Computed values

rev-vdW-DF2 run on cyclo-CCCH(O)CHCH_ads at the Mo(321) surface finished: shortest O–Mo bond length between adsorbate and surface = 2.10 Å, shortest C–Mo bond length between adsorbate and surface = 2.19 Å, d(O–C) in the adsorbate = 1.46 Å, longest C-H bond length in the adsorbate = 1.11 Å, longest C–C bond in the adsorbed species = 1.56 Å